First-principles data

Task: estimate the DFT-r2SCAN result for monoclinic La$_2$Au$_2$CuPt$_3$ [No. 8].
Answer: minimum first-shell distance around Pt 2.512 Å and d$_{max}$ from Pt to its first coordination shell 3.189 Å

Task: estimate the DFT-PBEsol result for monoclinic Fe$_3$CoPt$_2$ [No. 10].
Answer: minimum first-shell distance around Pt 2.592 Å and d$_{max}$ from Pt to its first coordination shell 3.007 Å